| crystal | space group | case | functional | remark | result |
|---|---|---|---|---|---|
| TiS3 | Cmcm | sheet, 2 layers | r2SCAN+D3(BJ) | - | conduction band minimum below the vacuum level 5.07 eV |
| tetragonal MgNbPd6 | P4/mmm | niobium-site scandium (ScNb), 1/4 substitution | r2SCAN | - | substitution energy -1.28 eV |
| Mn2Ir | - | (010) film, about 7 Å thick, with Pt for the outermost Ir | HSE06 | doubtful | workfunction 4.03 eV |
| hexagonal Ti4InSnC2(11-20) surface | P-6m2 | 4.7 Å thick | r2SCAN | - | density of electronic states g(E) within roughly 0.2 eV on either side of the Fermi level 0.687 states/eV per atom |